Calculated properties

| Formula | Symmetry | Functional | Absorption cross section per particle volume (C_abs/V) for a small sphere immersed in water, 400 to 700 nm [μm²/μm³] | Absorption cross section per particle volume (C_abs/V) for a small sphere immersed in water, 700 to 1350 nm [μm²/μm³] |
|---|---|---|---|---|
| Sr2Ag3In4Sn | P-4m2 | r2SCAN | 18 | 6.9 |
| Ca3Pd3Au | Cmcm, no. 63 | r2SCAN | 28 | 7.2 |
| YScP2 | R-3m | r2SCAN | 13 | 4.1 |
| V5W11 | P4/mmm, no. 123 | r2SCAN | 11 | 4.3 |
| ZrTi2Ni2 | P4/mbm, no. 127 | r2SCAN | 13 | 4.0 |
| BaAu2Sn4 | P4_2/mnm, no. 136 | r2SCAN | 12 | 3.5 |
| BaAu4Al4 | P4_2/nmc, no. 137 | r2SCAN | 17 | 4.6 |
| CaRh2Al | P4/mmm, no. 123 | r2SCAN | 24 | 5.7 |
| Ti2ZnN | R-3m, no. 166 | r2SCAN | 16 | 4.5 |
| Nb14PdPt | Cmmm, no. 65 | r2SCAN | 13 | 3.0 |
| SnNbSe2 | P6_3/mmc, no. 194 | r2SCAN | 15 | 6.8 |
| NaMn3V4O12 | C2/m, no. 12 | r²SCAN+U | 10 | 11 |
| SrZrSb2 | R-3m | r²SCAN+rVV10 | 14 | 6.3 |
| Ba4PdSi3 | Pmm2 | r2SCAN | 17 | 6.4 |
| Y6C2PSe3 | C2/m, no. 12 | r2SCAN | 11 | 5.5 |
| NbV2Ga2 | P4/mbm | r2SCAN | 12 | 4.2 |
| Y4SiCBi | Cmcm, no. 63 | r2SCAN | 14 | 7.7 |
| Sc2RuAu | Fm-3m, no. 225 | r2SCAN | 20 | 6.8 |
| ErS2 | P4/nmm, no. 129 | r2SCAN | 32 | 2.1 |
| KCeCu2P2 | P-3m1, no. 164 | r2SCAN | 11 | 1.8 |
| Ca6Pt5Ag | Cmmm | r2SCAN | 30 | 3.2 |
| ordered BaMg0.5Zn1.5 | Cmcm, no. 63 | r2SCAN | 20 | 5.8 |
| Ca3Ag4Sn4 | Immm, no. 71 | r2SCAN | 21 | 5.3 |
| Ba2Ca3Pt2 | C2/m | r2SCAN | 34 | 7.2 |
| HfGaAl | Imma, no. 74 | r2SCAN | 9.7 | 3.3 |
| CaZn6Ga6 | Immm, no. 71 | r2SCAN | 6.0 | 1.6 |
| La2RhIrGa4 | Amm2, no. 38 | r2SCAN | 16 | 5.5 |
| Pd6Ga2Sb | P-62m, no. 189 | r2SCAN | 18 | 6.8 |
| Hf2PdGa | Amm2, no. 38 | r2SCAN | 18 | 5.6 |
| Sc4Mg3Ru | P4/mmm, no. 123 | r2SCAN | 21 | 6.2 |
| EuRhAl4Si2 | P4/mmm, no. 123 | r2SCAN | 13 | 5.1 |
| Ti2PdSi2 | P4/mbm, no. 127 | r2SCAN | 14 | 4.9 |